DFT results

C adatom overlayer on Si-terminated TiSi2(111) (C54 phase), 1.36 nm² surface supercell; RPBE//rev-vdW-DF2 (remark: not checked against measurements; the surface itself rearranges); mean formation energy per adsorbate (5.1 per nm², against CH4(g) and H2(g)) 2.04 eV; mean formation energy per adsorbate (6.6 per nm², against CH4(g) and H2(g)) 2.16 eV; mean formation energy per adsorbate (10.3 per nm², against CH4(g) and H2(g)) 2.36 eV; mean formation energy per adsorbate (11.7 per nm², against CH4(g) and H2(g)) 2.48 eV
adsorbed CHC on the Si/Ti-terminated (0001) surface of Ti5Si3, 1.44 nm² surface supercell; optB88-vdW//rev-vdW-DF2 (remark: not checked against measurements; the surface itself rearranges; a forced packing, past saturation; its magnetic state may differ from rev-vdW-DF2's; the program warned about an electronic state); mean formation energy per adsorbate (9.0 per nm², against CH4(g) and H2(g)) 3.05 eV
an adlayer of atomic B on Ni(111), 0.85 nm² cell; optB88-vdW//rev-vdW-DF2 (remark: not checked against measurements; the surface itself rearranges; at best metastable in rev-vdW-DF2; may be far too high, as forms that rebuild the surface were set aside; the thin slab's top layer has slid); mean formation energy per adsorbate (11.8 per nm², against BH3(g) and H2(g)) -1.15 eV; mean formation energy per adsorbate (14.2 per nm², against BH3(g) and H2(g)) -1.09 eV
adlayer of TiCp on Al-terminated Al3Ti(110), 1.87 nm² surface supercell; rev-vdW-DF2 (remark: not checked against measurements); mean formation energy per adsorbate (0.5 per nm², against Ti(s), CH4(g) and H2(g)) 3.93 eV; mean formation energy per adsorbate (1.1 per nm², against Ti(s), CH4(g) and H2(g)) 3.91 eV; mean formation energy per adsorbate (2.1 per nm², against Ti(s), CH4(g) and H2(g)) 3.91 eV; mean formation energy per adsorbate (2.7 per nm², against Ti(s), CH4(g) and H2(g)) 4.00 eV; mean formation energy per adsorbate (3.2 per nm², against Ti(s), CH4(g) and H2(g)) 4.05 eV